Calculated properties

According to GFN1-xTB (tight binding), ordered Ge₀.₅Si₀.₅C (R3m, no. 160) (under biaxial strain of +0.5% in the (112̄0) plane) has an energy relative to the unstrained structure of 0.757 meV atom⁻¹ and a mean in-plane stress (negative in compression) of 2.052 GPa.
According to MACE-MPA-0 (machine-learned potential), B2 ScRu (Pm-3m) (-1.2% uniaxial strain along [001]) has an energy relative to the unstrained structure of 1.693 meV atom⁻¹ and a uniaxial stress σ (positive in tension) of -2.726 GPa.
At the PBE level, Ag₂PbAsI (P3m1, no. 156) (under biaxial strain of +1.5% in the (0001) plane) shows an energy relative to the unstrained structure of 2.222 meV atom⁻¹ and a mean in-plane stress (negative in compression) of 0.838 GPa.
According to PET-OMat-S (machine-learned potential), ordered Ta₀.₅Nb₀.₅C (P6̄m2, no. 187) (uniaxially strained by +3% along [112̄0]) has an energy relative to the unstrained structure of 1.886 meV atom⁻¹ and a uniaxial stress σ (positive in tension) of 1.939 GPa.
At the MACE-MPA-0 (machine-learned potential) level, Li₂TaNbO₆ (C2, no. 5) (under biaxial strain of -3% in the (001) plane) shows an energy relative to the unstrained structure of 16.83 meV atom⁻¹ and a mean in-plane stress (negative in compression) of -7.475 GPa.
According to PBEsol, InGaPSb (P3m1, no. 156) (under biaxial strain of -1.2% in the (0001) plane) has an energy relative to the unstrained structure of 3.388 meV atom⁻¹ and a mean in-plane stress (negative in compression) of -1.658 GPa.
According to PBEsol, Sc₂AlN₃ (C2/c, no. 15) (under biaxial strain of +1% in the (100) plane) has an energy relative to the unstrained structure of 2.975 meV atom⁻¹ and a mean in-plane stress (negative in compression) of 5.060 GPa.
At the PBEsol level, ordered SnSe₀.₂Te₀.₈ (R3̄m, no. 166) (under biaxial strain of -0.5% in the (0001) plane) shows an energy relative to the unstrained structure of 0.353 meV atom⁻¹ and a mean in-plane stress (negative in compression) of -0.365 GPa.
According to SevenNet-0+D3(BJ) (machine-learned potential), 1T-HfSe2 (P-3m1) (+1.5% biaxial strain in the (0001) plane, other dimensions held) has an energy relative to the unstrained structure of 4.359 meV atom⁻¹ and a mean in-plane stress (negative in compression) of 1.880 GPa.
At the PBE level, ordered In₀.₃₇₅Ga₀.₆₂₅Sb (Pm, no. 6) (uniaxially strained by +0.5% along [001]) shows an energy relative to the unstrained structure of 0.169 meV atom⁻¹ and a uniaxial stress σ (positive in tension) of 0.347 GPa.
According to r²SCAN, Ag₂S (Cmcm, no. 63) (under biaxial strain of -0.5% in the (001) plane) has an energy relative to the unstrained structure of 0.346 meV atom⁻¹ and a mean in-plane stress (negative in compression) of -0.522 GPa.
At the r²SCAN level, B3 AlAs (under biaxial strain of -4.5% in the (001) plane) shows an energy relative to the unstrained structure of 38.15 meV atom⁻¹ and a mean in-plane stress (negative in compression) of -6.232 GPa.
At the PET-OMat-S (machine-learned potential) level, alumotantite (AlTaO₄) (under biaxial strain of -1% in the (100) plane) shows an energy relative to the unstrained structure of 2.471 meV atom⁻¹ and a mean in-plane stress (negative in compression) of -3.961 GPa.
According to LDA, ordered In₀.₅Al₀.₅Bi (P4̄m2, no. 115) (under biaxial strain of +2.4% in the (001) plane) has an energy relative to the unstrained structure of 6.584 meV atom⁻¹ and a mean in-plane stress (negative in compression) of 1.234 GPa.
At the SevenNet-l3i5 (machine-learned potential) level, a sheet of GeBiSbTe4 (+1% biaxial strain in its plane) shows an energy relative to the unstrained structure of 1.148 meV atom⁻¹ and an average in-plane stress (tensile positive) of 0.783 N/m.
At the PBEsol level, Hf₂ZrTiO₈ (P4̄2m, no. 111) (+1.5% (001) biaxial strain, out-of-plane dimension fixed) shows an energy relative to the unstrained structure of 7.915 meV atom⁻¹ and a mean in-plane stress (negative in compression) of 7.607 GPa.